Simulation summary

DFT (r2SCAN) run on Ga1 Ge2 Ni2 (Pmmn), (010) surface, thickness t = 8.2 Å finished: surface energy = 0.84 J/m2
HSE12s run on Au1 Pb3 (I-42m), (101) surface, thickness t = 8.0 Å (remark: doubtful: it includes the strain energy of another functional's geometry) finished: surface energy = 0.39 J/m2
WC run on Mg5 Zr4 (I4/mmm), (100) surface, thickness t = 9.8 Å (remark: doubtful: it includes the strain energy of another functional's geometry) finished: surface energy = 1.21 J/m2
r²SCAN+SOC run on Cu1 La1 S2 (Pnma), (100) surface, thickness t = 14.3 Å (remark: doubtful: it includes the strain energy of another functional's geometry) finished: surface energy = 0.54 J/m2
hybrid DFT (HSE06) run on Ag1 Pt1 Ru2 (R3m), (11-20) surface, thickness t = 5.4 Å (remark: doubtful: it includes the strain energy of another functional's geometry) finished: surface energy = 2.20 J/m2
MACE-MPA-0 (machine-learned potential) run on O1 P1 Rh1 Y1 (P4/nmm), (101) surface, thickness t = 10.5 Å finished: surface energy = 0.89 J/m2
HSEsol run on LiPoO2Br (P21/m), (010) surface, 8.2 Å film (remark: doubtful: it includes the strain energy of another functional's geometry) finished: surface energy = 0.40 J/m2
hybrid DFT (HSE06) run on Se5 Tl2 (C2/m), (010) surface, thickness t = 12.3 Å finished: surface energy = 0.08 J/m2
DFT (PBEsol) run on Li1 Na1 Te1 (Pnma), (010) surface, thickness t = 6.8 Å finished: surface energy = 0.44 J/m2
vdW-DF3-opt2 run on Cu1 Pt5 (P4/mmm), (110) surface, thickness t = 7.8 Å (remark: doubtful: it includes the strain energy of another functional's geometry) finished: surface energy = 2.20 J/m2
DFT (PBEsol) run on Ca2 Sn1 Te3 (P-3m1), (11-20) surface, thickness t = 8.9 Å finished: surface energy = 0.51 J/m2
DFT (PBEsol) run on Br6 Ge1 Sc1 Tl1 (P312), (11-20) surface, thickness t = 7.0 Å finished: surface energy = 0.13 J/m2